DFT results

Q: What does r²SCAN give for ordered CaMg0.8Zn0.2 in P4/mmm, No. 123?
A: The Fermi-level density of states is 0.74 per eV per atom.